Calculated properties

According to SCAN, ReMo3Sb2S4 (space group Pm) (remark: doubtful: it includes the strain energy of another functional's geometry) has an enthalpy of mixing ΔH<sub>mix</sub> from the P21/m end members Mo<sub>2</sub>SbS<sub>2</sub> and Re<sub>2</sub>SbS<sub>2</sub> of -11.70 meV per atom.